{"compound": "Cu2O(100) with 5.6 bridging OH per nm² (a model of copper's native oxide)", "system": "reaction O-H* + TiCl4 → O-TiCl3* + HCl, 1.43 nm² cell", "method": "r2SCAN+rVV10", "remark": "other bonds change too", "d_Ti-O (new bond, product state) [Å]": 1.74}
{"compound": "NiAl", "space_group": "Pm-3m", "system": "free-standing 0.61 nm thick (110) film, 3 atomic layers, with 8.6 N atoms/nm² adsorbed in an ordered layer on the top face, 300 K, current along [001]", "method": "DFT (r2SCAN)", "remark": "not checked against measurements; the adsorbed layer is unstable against desorbing as molecules", "width-normalized ballistic conductance [G₀/nm]": 5.30, "ballistic conductance per unit cross-sectional area [×10¹⁵ S/m²]": 0.677, "conductance per unit cross section relative to bulk in the ballistic limit": 0.685, "conductivity ratio σ/σ_bulk assuming equal, constant relaxation times": 0.383, "ballistic conductance normalised by that of the bare film for the same transport direction": 0.570}
{"compound": "gas-phase reaction PdCl2(PMe3)2 → PdCl2(PMe3) + PMe3", "method": "r2SCAN-D4//PBE0-D3(BJ)", "remark": "not checked against measurements", "bond dissociation enthalpy at 298 K [kJ mol⁻¹]": 173.2}
{"compound": "polar orthorhombic HfO2 (space group 29) with cation-site Er at 18.8% and compensating O vacancies on 4.69% of the O sublattice", "system": "stress-free, one quasi-random Hf26Er6O61 cell", "method": "hybrid DFT (HSE06)", "remark": "not checked against measurements; the polar phase is strongly distorted", "lattice constant a [Å]": 5.219, "unit-cell dimension along the b axis [Å]": 5.107, "c [Å]": 5.131}
{"compound": "amorphous InGaZnO4", "system": "O atom (of a hydroxyl; neighbours Ga at 2.09 Å (which has 5 O), In at 2.11 Å (5 O), Zn at 2.23 Å (5 O); H at 0.991 Å; 0.99 Å from the defect) at interstitial H (charge +1; as a hydroxyl; nearest metals In at 2.5 Å, Ga at 2.6 Å, Ga at 2.7 Å, Zn at 2.7 Å and In at 3.0 Å), 1 eV broadening, energy scale calibrated to ZnO's measured peak", "method": "r2SCAN with a full core hole", "remark": "such values missed their lab check; a learned potential made the glass", "O K-edge absorption threshold (taken at a cross-section of 0.25 Mb) [eV]": 533.14, "intensity-weighted mean energy of the O K-edge absorption (528–548 eV) [eV]": 539.25, "oxygen K-edge absorption peak energy (1st of 2 peaks) [eV]": 536.7, "O K-edge photoabsorption peak location (no. 2 of 2) [eV]": 538.8}
{"compound": "Cl⁻ + ScCl(NCO)⁺ ion-pair channel of gas-phase ScCl2(NCO) under electron impact", "method": "ωB97M-V//ωB97X-D3(BJ)", "remark": "not checked against measurements", "0 K thermochemical limit for the reaction [eV]": 8.51}
{"compound": "aqueous silicon–hydrogen bond oxidation in the Si(SiH3)F2–H cluster model of Si with peracetic acid as the oxidizing agent", "system": "3 further explicit waters, etchant at 1 mol/L, multistep oxidation", "method": "r2SCAN-D4/SMD//B3LYP-D4", "remark": "this method missed its lab check", "overall free-energy barrier ΔG‡ (25 °C, largest climb from the reactants or any earlier minimum) [kJ mol⁻¹]": 22.6, "log10 of the pseudo-first-order Eyring rate constant per bond in s⁻¹ at 25 °C and 1 mol/L etchant": 8.8}
{"compound": "NbPSe", "space_group": "Immm", "system": "r2SCAN structure, axes a < b < c", "method": "r2SCAN+SOC", "ballistic conductance per unit area across the (111) plane [×10¹⁵ S/m²]": 0.346}
{"compound": "surface decomposition of Al(C2H5)* to Al* + C2H5* on the mixed Al/Co termination of CoAl(110)", "method": "harmonic transition-state theory on optB88-vdW//rev-vdW-DF2", "remark": "the same calculation in rev-vdW-DF2 missed its lab check on barriers", "log10 of the forward rate constant in s⁻¹ at 200 °C": -1.9, "log10 of the forward rate constant in s⁻¹ at 300 °C": 0.5, "log10 of the forward rate constant in s⁻¹ at 400 °C": 2.2, "log₁₀(k_−1/s⁻¹), reverse step, per site with θ = 1 for each reacting adsorbate, T = 300 °C": 7.1}
{"compound": "gaseous Hf(NMe2)2(OEt)", "system": "name: bis(dimethylamido)(ethoxo)hafnium", "method": "ωB97M-V//ωB97X-D3(BJ)", "Hf 5d AO contribution to the excess-electron MO (optimized anion) [%]": 44, "Hf 6s AO contribution to the excess-electron MO (optimized anion) [%]": 42, "fraction of the relaxed anion's excess-electron orbital outside the occupied free-atom shells [%]": 8, "root-mean-square orbital radius r_rms of the excess electron (relaxed anion) [Å]": 2.4}
{"compound": "oxidation of the Ge–Si bond in Ge(OSiH3)2(SiH3)-SiH3 (a cluster model of native-oxide-covered SiGe) by aqueous H2O2", "system": "3 further explicit waters, etchant at 1 mol/L, multistep oxidation", "method": "PBE0-D3(BJ)/SMD//B3LYP-D4", "remark": "this method missed its lab check; ωB97M-V's barriers for Ge and SiGe are far above those from measured etch rates", "overall free-energy barrier ΔG‡ (25 °C, largest climb from the reactants or any earlier minimum) [kJ mol⁻¹]": 90.2, "log10 of the pseudo-first-order Eyring rate constant per bond in s⁻¹ at 25 °C and 1 mol/L etchant": -3.0}
{"compound": "gaseous RuO2", "system": "name: ruthenium dioxide", "method": "ωB97M-V//ωB97X-D3(BJ)", "proportion of Ru 4d character in the vertically ionised molecular orbital [%]": 83, "proportion of O 2p character in the vertically ionised molecular orbital [%]": 16, "rms radius of the hole orbital for vertical ionization [Å]": 1.1}
{"compound": "the gas-phase dissociation IrO2Cl2 → IrOCl2 + O", "method": "ωB97M-V//ωB97X-D3(BJ)", "remark": "not checked against measurements", "bond dissociation energy at 0 K [eV]": 2.89}
{"compound": "a-SiO2 with an OH site density of 4.1 sites/nm²", "system": "tetrakis(dimethylamido)titanium adsorbed on a full inhibitor layer of acetic acid (bound by AcOH + OH* → C2H3O2* + H2O; 3.4 per nm²), less one molecule per cell,, 1.45 nm² cell", "method": "transition-state theory on ωB97M-V//r2SCAN+rVV10", "remark": "not checked against measurements; one patch of a glass that a learned potential made; the slab has a lower form; with estimated vibrations", "Arrhenius activation energy E_a,des for desorption of the intact molecule, T = 250 °C [eV]": 0.77, "log10 of the molecular desorption rate constant in s⁻¹ at 150 °C": 9.7, "log10 of the molecular desorption rate constant in s⁻¹ at 250 °C": 11.4, "log10 of the molecular desorption rate constant in s⁻¹ at 350 °C": 12.6}
{"compound": "Si(111) with one H on each top Si atom", "system": "etch step (*Si)2SiF2 + HF(g) + H2O(g) → (*Si)SiF3 + *SiH + H2O(g) (HF breaking the Si-Si back bond, with H2O as the proton's relay; once the site has reacted with 1 HF), 1.15 nm² cell", "method": "r2SCAN+rVV10", "silicon-fluorine distance in the transition-state geometry, for the bond that forms [Å]": 1.65, "oxygen-hydrogen distance in the transition-state geometry, for the bond that forms [Å]": 0.97, "silicon-hydrogen distance in the transition-state geometry, for the bond that forms [Å]": 1.80, "fluorine-hydrogen distance in the transition-state geometry, for the bond that breaks [Å]": 2.11, "oxygen-hydrogen distance in the transition-state geometry, for the bond that breaks [Å]": 1.27, "Si···Si separation in the transition state, a bond that is broken [Å]": 2.98}
{"compound": "WCl5 on an otherwise clean Rh(111) surface", "system": "coverage 1.01 per nm², intact", "method": "vdW-DF2", "remark": "the same calculation in r2SCAN+rVV10 missed its lab check; the clean slab may have lower forms; at best metastable, as a reacted form is lower in r2SCAN+rVV10", "adsorption energy (negative if bound) [eV]": -2.50}
{"compound": "elementary step Al(CH3)ClF* + * → Al(CH3)Cl* + F* on RuAl(100) with Al termination", "method": "harmonic transition-state theory on rev-vdW-DF2", "remark": "this method missed its lab check on barriers", "log10 of the forward rate constant in s⁻¹ at 200 °C": 2.9, "log10 of the forward rate constant in s⁻¹ at 300 °C": 4.7, "log10 of the forward rate constant in s⁻¹ at 400 °C": 6.0, "log₁₀(k_−1/s⁻¹), reverse step, per site with θ = 1 for each reacting adsorbate, T = 300 °C": 10.2, "log₁₀ of the surface reaction probability per collision from the gas phase at 300 °C": 0.0}
{"compound": "gas-phase reaction MoOF4 + SiH3NHSiH3 → Mo(N(SiH3)2)(OH)F4", "system": "second reactant: a molecular model of an imide bridge; surface modeled: silicon nitride", "method": "ωB97M-V//ωB97X-D3(BJ)", "remark": "not checked against measurements", "molar reaction enthalpy Δ_rH at T = 298 K [kJ mol⁻¹]": 59.9, "ΔG_r at 1 bar and 100 °C [kJ mol⁻¹]": 124.8, "ΔG_r at 1 bar and 200 °C [kJ mol⁻¹]": 142.1, "ΔG_r at 1 bar and 300 °C [kJ mol⁻¹]": 159.2, "ΔG_r at 1 bar and 400 °C [kJ mol⁻¹]": 176.0}
{"compound": "zincblende GeSi", "system": "Nb_{Si} defect, ordered model, charge -1, 2 unpaired electrons", "method": "DFT (r2SCAN)", "Nb displacement from the ideal lattice site [Å]": 0.01}
{"compound": "TaH3Cp adsorbed on Si-terminated TaSi2(10-12)", "method": "r2SCAN+rVV10//rev-vdW-DF2", "remark": "the same calculation in rev-vdW-DF2 missed its lab check; the surface itself rearranges", "formation energy E_f with respect to solid tantalum and gaseous CH4 and H2 [eV]": 3.56}
{"compound": "polar o-phase Hf0.5Zr0.5O2 (Pca2_1) doped with Al on 6.25% of cation sites, with 1.56% of the O sites vacant for charge compensation and a further 1.56% vacant uncompensated", "system": "stress-free, one quasi-random Hf15Zr15Al2O62 cell, uniform polarization reversal with oxygen crossing the cation planes, through Pbcm", "method": "HSE06 on r2SCAN+rVV10 geometries", "remark": "not checked against measurements", "energy barrier for polarization reversal [meV per formula unit]": 170.9}
{"compound": "transition state for the gas-phase protolysis reaction RhCl(CO)2 + H2O2 → Rh(OOH)(CO)2 + HCl", "system": "singlet path", "method": "ωB97X-D3(BJ)", "magnitude of the imaginary vibrational frequency [1/cm]": 74, "Hirshfeld charge of the first reactant fragment [e]": 0.11}
{"compound": "an adlayer of atomic F on Ni/Si-terminated NiSi(111)", "system": "1.16 nm² cell", "method": "rev-vdW-DF2", "remark": "the surface itself rearranges; at best metastable in rev-vdW-DF2; lies above a mixture of thinner and denser layers in rev-vdW-DF2; may be far too high, as forms that rebuild the surface were set aside", "Φ at 13.0 adsorbates per nm² [eV]": 6.96, "q_Bader per adsorbate (average, 13.0 nm⁻²) [e]": -0.83}
{"compound": "the gas-phase dissociative electron attachment e⁻ + Ga(SH) → Ga + SH⁻", "method": "r2SCAN-D4//ωB97X-D3(BJ)", "remark": "not checked against measurements", "0 K thermochemical limit for the reaction [eV]": 1.35}